Calculated properties

Within r2SCAN shifted to the HSE06 gap, RbHgAlF6 (space group No. 149) is found to have a refractive index at long wavelengths of 1.43, an electronic permittivity of 2.06, a refractive index at 589 nm of 1.44, a birefringence at long wavelengths of 0.037, a birefringence at 589 nm of 0.040 and a Abbe number of 62.